Computed values

| Crystal | Space group | Case | Theory | Result |
|---|---|---|---|---|
| CS$_{2}$ (carbon disulfide) | #136 | +0.75% biaxial strain in the (001) plane | rVV10 | volume 26 Å3/atom |
| B$_{5}$AlN$_{4}$P$_{2}$ | #146 | +0.5% biaxial strain in the (0001) plane | rSCAN | electron effective mass m* 0.70 m_e |
| Mn2CoPt2Pd3 | Amm2 | at 20 GPa | PBEsol | average DOS within approximately ±0.2 eV of the Fermi level 1.089 states/eV per atom; spin polarisation of the electronic states near the Fermi level 27.67 %; max. atomic spin moment m$_{s}$ 3.320 Bohr magnetons |
| NiCo$_{4}$ | #139 | - | PBEsol+SOC | average DOS within approximately ±0.2 eV of the Fermi level 1.149 states/eV per atom; max. atomic spin moment m$_{s}$ 1.664 Bohr magnetons; magnitude of the largest atomic orbital magnetic moment 0.078 Bohr magnetons |